Calculated properties

Crystal & System & Functional & Remark & kB T² d ln k/dT for the reaction from the adsorbed state at 250 °C [eV] & log10(k/s⁻¹) from the adsorbed state at 250 °C & Decadic logarithm of the reverse reaction rate constant, k in s⁻¹, at 250 °C & log10 of the reaction probability at 250 °C \\
\hline
methylated amorphous SiO2 as a model for SiOCH, with 2.8 Si–CH3 nm⁻² and 1.4 OH nm⁻² & reaction [C4H11O3Si]* + Ru(tmm)(CO)3 → [C4H11O3Si]Ru(tmm)(CO)2* + CO (Ru(tmm)(CO)3 = tricarbonyl(trimethylenemethane)ruthenium) at a full inhibitor layer of butyltrihydroxysilane (bound by Si(nBu)(OH)3 → SiC4H11O3* + H*; 2.8 per nm²), less one molecule per cell,, 1.45 nm² supercell, gas pressure 10 Pa & transition-state theory on optB88-vdW//r²SCAN+rVV10 & not checked against measurements; an unconfirmed saddle; one patch of a glass that a learned potential made; the slab may have a lower form; with estimated vibrations & 1.96 & -5.8 & 8.2 & -14.8 \\